* (100)-oriented tetragonal Al4Ir3Rh surface in I4/mmm, 10.6 Å film: PBEsol workfunction 5.1 eV
* (11-20)-oriented rhombohedral La2Mg3Zn3 surface in R3m, 7.5 Å film: PBEsol workfunction 3.5 eV
* Zr2Ti2CrN5 in I4mm, (110) surface, 4.4 Å film: r²SCAN (remark: not the ground state) workfunction 2.5 eV
* AgMg2Sr, (001) thin film, about 13 Å thick, with Cd for the outermost Mg: MS-PBEl workfunction 3.5 eV
* (110)-oriented monoclinic C2Ta2Ti surface in C2/c, 17.7 Å film: PBEsol workfunction 3.9 eV
* (10-10)-oriented trigonal Co7Ti5 surface in P-3m1, 12.4 Å film: PBEsol workfunction 4.2 eV
* (010)-oriented orthorhombic AlZnZr2 surface in Amm2, 8.4 Å film: r²SCAN workfunction 3.3 eV
* PtS4Se2Ta2, substitutional Cl on the Se site in a sheet, 1 in 10: r²SCAN workfunction 5.2 eV
* TaNiSi in R-3m, (11-20) surface, 5.8 Å film: r²SCAN+rVV10 workfunction 4.4 eV
* (110)-oriented orthorhombic NbPdSi surface in Pnma, 4.9 Å film: PBEsol workfunction 4.6 eV
* Mg2NiY, (001) thin film, about 12 Å thick (on the ordered crystal's own axes), with Cd for the outermost Mg: PBEsol workfunction 3.9 eV
* (101)-oriented tetragonal Ga2TiZr2 surface in P4/mbm, 5.0 Å film: HSE06 (remark: doubtful) workfunction 3.9 eV
* FeCoNi3 in I4mm, (100) surface, 3.7 Å film: PBEsol workfunction 4.5 eV
* (001)-oriented monoclinic Ga2In3Mg4 surface in C2/m, 8.9 Å film: vdW-DF-C09 workfunction 4.1 eV
* (110)-oriented tetragonal AsIn2P surface in P4/mmm, 13.9 Å film: PBEsol+D3(BJ) workfunction 4.7 eV
* SSeTa, substitutional Br on the S site in a sheet, 1 in 12: LDA (remark: doubtful) workfunction 5.8 eV
* (10-10)-oriented hexagonal GeMg2 surface in P-62m, 6.2 Å film: r²SCAN+SOC workfunction 4.0 eV
* (110)-oriented tetragonal Fe2MnNi2 surface in P4/mmm, 5.2 Å film: r²SCAN workfunction 4.5 eV
* (010)-oriented orthorhombic MoNb11 surface in Cmmm, 20.8 Å film: r²SCAN workfunction 4.6 eV
* BaF6Ni, (11-20) thin film, about 11 Å thick, with Br for the outermost F: r²SCAN workfunction 5.1 eV
* hexagonal Te2Zr in P6_3mc, two-dimensional crystal, 3 layers: HSE06+D3(BJ) (remark: doubtful: the result may have an error that comes from the set-up or the analysis) workfunction 4.9 eV
* Rh8Ti, (110) thin film, about 11 Å thick ({100} on the underlying cubic axes): r²SCAN workfunction 4.8 eV
* (11-20)-oriented trigonal Na2Nb2SSe3 surface in P3m1, 7.0 Å film: PBEsol workfunction 3.7 eV
* ScAlGe in C2/m, (100) surface, 4.1 Å film: r²SCAN workfunction 3.6 eV
* Pd2NiGe4 in R-3m, (11-20) surface, 9.6 Å film: HSE06 workfunction 4.7 eV
* V5Al in Cmmm, (100) surface, 6.4 Å film: HSE06 workfunction 5.2 eV
* (110)-oriented orthorhombic CoF3Na surface in Cmcm, 8.5 Å film: PBEsol workfunction 4.4 eV
* Ba2Rh in P42/mnm, (001) surface, 11.4 Å film: r²SCAN+SOC workfunction 2.2 eV
* Mg5PdCu4 in P4/mmm, (110) surface, 4.4 Å film: r²SCAN workfunction 3.6 eV
* Ni4Sn2Sr, (101) thin film, about 8 Å thick: rev-vdW-DF2 workfunction 4.0 eV
* Al2Ca4N, (110) thin film, about 8 Å thick (on the ordered crystal's own axes): HSE06 workfunction 2.8 eV
* (100)-oriented tetragonal Cu2MgZn4 surface in I4/mmm, 9.5 Å film: HSE12s (remark: doubtful) workfunction 3.9 eV